orthorhombic FeCo2Ga2 (Pmma, orthorhombic) by DFT (PBE) => E_f -0.13 eV/atom
Mo2SSe3, sheet, +0.8% biaxial strain in its plane by GFN1-xTB (tight binding) => electron effective mass 0.57 m_0
ZrGeSiO6 (P2) by DFT (PBE) => electron effective mass 0.84 m_0
LiZnNbO4 (P4122) by PBE0@PBE => calculated lowest direct band-gap energy E_dir 5.789 eV